First-principles data

GaO₆SbSr₂ (#148)
functional: HSE06
energy of formation: -2.28 eV/atom